Calculated properties

tetragonal In2PdRu (space group P4/mmm) / r2SCAN meta-GGA / ρλ product along the least favorable axis 25.3 ×10⁻¹⁶ Ω m²
orthorhombic IrUGe2 (space group Immm) / r2SCAN meta-GGA / DOS(E_F) 0.60 per eV per atom
rhombohedral RhCa2B (space group R3m) / r²SCAN+rVV10 / reflectance at 450 nm 42 % / reflectance at 550 nm 57 % / reflectance at 633 nm 52 % / reflectance at 650 nm 50 %
SrCu2GeSe4 (space group Pmn21) / HSE06 hybrid DFT / computed electronic band gap 1.69 eV
K2SO3 (space group P-3m1) / r2SCAN meta-GGA / m_h* (ab plane) 6.7 m_e / m*_h,∥c 27 m_e
MnFePd3 (space group C2/m) / r2SCAN meta-GGA / ΔE_f -0.28 eV/atom
tetragonal Zn4Y (space group I4/mmm) / r2SCAN meta-GGA / ε″ (interband, 3 eV) 15 / ε″ (interband, 5 eV) 6.8
Cr5B2P (space group I4/mcm) / r2SCAN meta-GGA / single-crystal elastic constant C11 435 GPa / single-crystal elastic constant C12 78.1 GPa / single-crystal elastic constant C13 62.1 GPa / single-crystal elastic constant C33 357 GPa / single-crystal elastic constant C44 161 GPa / single-crystal elastic constant C66 151 GPa